Computed values

Within r²SCAN, Fe2USi2 [I4/mmm, no. 139] (nonmagnetic calculation) is found to have a formation enthalpy of -0.35 eV/atom.

PdY2As2 [P6_3mc, no. 186] was studied in r²SCAN, where its formation enthalpy equals -1.49 eV/atom.

SnSe2S [P21/m] was studied in r²SCAN+rVV10, where its formation enthalpy equals -0.20 eV/atom.

Within r²SCAN, Mg2PdAg [P4/mmm] is found to have a formation enthalpy of -0.47 eV/atom.

SnSc2O [Pnma, no. 62] was studied in r²SCAN, where its formation enthalpy equals -1.94 eV/atom.

Within r²SCAN, Zr4Pd18Cd2C [I4mm] (no spin) is found to have a formation enthalpy of -0.61 eV/atom.

Within PBE0, PdCaF6 [R-3, no. 148] is found to have a formation enthalpy of -2.42 eV/atom.

Zr3Sn [Pm-3m] was studied in r²SCAN, where its formation enthalpy equals -0.39 eV/atom.